Calculated properties

When CrMoAu10 (C2/m) is calculated with DFT (LDA) (remark: doubtful: it includes the strain energy of another functional's geometry), the excess enthalpy over a mechanical mixture of C2/m CrAu5 and C2/m MoAu5 is 9.247 meV atom⁻¹.